Computed values

Calculations on La1 Mg6 Sc1 (space group #123) with HSE06 yield a D(E) averaged from about 0.2 eV below to about 0.2 eV above E_F of 0.434 states/eV per atom.